formula & case & functional & bond length from Cu to the ligand's O on N [Å] & bond length from Cu to the ligand's carbonyl O [Å] & shortest bond length from Cu to water [Å] & longest bond length from Cu to water [Å] \\
\hline
aqueous species Cu(C$_{2}$H$_{4}$NO$_{2}$)(H$_{2}$O)$_{3}$⁺ & square pyramidal, doublet, ligand bound by 1 O on N and 1 carbonyl O, protonated at amide N; ligand, in any protonation state: acetohydroxamate & B3LYP-D4/C-PCM with no outer waters & 1.936 & 1.966 & 2.023 & 2.319 \\